tetragonal TaFe₂Pd (space group P4/mmm) by r2SCAN => R at λ = 450 nm 61 %, R at λ = 550 nm 60 %, R at λ = 633 nm 57 %, R at λ = 650 nm 56 %
trigonal Y₂Au₆Zn (space group P-3m1) by r2SCAN => R at λ = 450 nm 62 %, R at λ = 550 nm 71 %, R at λ = 633 nm 73 %, R at λ = 650 nm 73 %
SrRu₄As₁₂ skutterudite by r2SCAN => R at λ = 450 nm 48 %, R at λ = 550 nm 47 %, R at λ = 633 nm 41 %, R at λ = 650 nm 40 %
rhombohedral PdTi₃Te₆ (space group R-3) by r2SCAN => R at λ = 450 nm 43 %, R at λ = 550 nm 43 %, R at λ = 633 nm 41 %, R at λ = 650 nm 43 %
trigonal ZrTi₃In₂N₂ (space group P3m1) by r2SCAN => R at λ = 450 nm 49 %, R at λ = 550 nm 53 %, R at λ = 633 nm 54 %, R at λ = 650 nm 54 %
Cu3Au3Ga2 (space group R32) by r2SCAN => R at λ = 450 nm 64 %, R at λ = 550 nm 72 %, R at λ = 633 nm 72 %, R at λ = 650 nm 71 %
trigonal Ca₆Mg₂In (space group P-3m1) by r2SCAN => R at λ = 450 nm 55 %, R at λ = 550 nm 67 %, R at λ = 633 nm 70 %, R at λ = 650 nm 71 %
monoclinic VCrSi₄ (space group C2/m) by r2SCAN => R at λ = 450 nm 48 %, R at λ = 550 nm 45 %, R at λ = 633 nm 42 %, R at λ = 650 nm 41 %
trigonal Y₂Pd₄InSn (space group P-3m1) by r2SCAN => R at λ = 450 nm 34 %, R at λ = 550 nm 33 %, R at λ = 633 nm 61 %, R at λ = 650 nm 64 %
tetragonal Ca₂MgAl (space group P4/mmm) by r2SCAN => R at λ = 450 nm 62 %, R at λ = 550 nm 60 %, R at λ = 633 nm 51 %, R at λ = 650 nm 51 %
orthorhombic La₂Ga₄Al₃ (space group Cmce) by r2SCAN => R at λ = 450 nm 64 %, R at λ = 550 nm 66 %, R at λ = 633 nm 64 %, R at λ = 650 nm 65 %
cubic neptunium dodecaboride (NpB₁₂) (space group Fm-3m) by r2SCAN => R at λ = 450 nm 45 %, R at λ = 550 nm 43 %, R at λ = 633 nm 46 %, R at λ = 650 nm 45 %
tetragonal CrNi₂Pd (space group P4/mmm) by r2SCAN => R at λ = 450 nm 51 %, R at λ = 550 nm 59 %, R at λ = 633 nm 63 %, R at λ = 650 nm 64 %
La6AsSe3S2 (space group C2/m) by r2SCAN+rVV10 => R at λ = 450 nm 20 %, R at λ = 550 nm 13 %, R at λ = 633 nm 18 %, R at λ = 650 nm 26 %
hexagonal Nb₂PtAl₃ (space group P6₃/mmc) by r2SCAN => R at λ = 450 nm 52 %, R at λ = 550 nm 50 %, R at λ = 633 nm 51 %, R at λ = 650 nm 51 %
hexagonal Nb₄CuC₂S (space group P-6m2) by r2SCAN => R at λ = 450 nm 51 %, R at λ = 550 nm 52 %, R at λ = 633 nm 54 %, R at λ = 650 nm 55 %
tetragonal Rh₄Ga₃Sn (space group I4/mmm) by r2SCAN => R at λ = 450 nm 48 %, R at λ = 550 nm 48 %, R at λ = 633 nm 49 %, R at λ = 650 nm 49 %
tetragonal LaCuAl₆ (space group P4/mmm) by r2SCAN => R at λ = 450 nm 63 %, R at λ = 550 nm 58 %, R at λ = 633 nm 57 %, R at λ = 650 nm 57 %
Ac3AgHg2 (space group Cmmm) by r2SCAN => R at λ = 450 nm 65 %, R at λ = 550 nm 63 %, R at λ = 633 nm 62 %, R at λ = 650 nm 62 %
tetragonal Ca₄CuZn (space group P4/mmm) by r2SCAN => R at λ = 450 nm 44 %, R at λ = 550 nm 74 %, R at λ = 633 nm 76 %, R at λ = 650 nm 75 %
tetragonal TiNbMnCo (space group P4mm) by r2SCAN => R at λ = 450 nm 60 %, R at λ = 550 nm 56 %, R at λ = 633 nm 56 %, R at λ = 650 nm 56 %
tetragonal YSc₄Mg (space group P4/mmm) by r2SCAN => R at λ = 450 nm 48 %, R at λ = 550 nm 55 %, R at λ = 633 nm 56 %, R at λ = 650 nm 55 %
LaMg4Ag2 (space group Cmmm) by r2SCAN => R at λ = 450 nm 63 %, R at λ = 550 nm 66 %, R at λ = 633 nm 74 %, R at λ = 650 nm 74 %
orthorhombic Pt₂Cu₅Zn (space group Pbam) by r2SCAN => R at λ = 450 nm 59 %, R at λ = 550 nm 63 %, R at λ = 633 nm 68 %, R at λ = 650 nm 69 %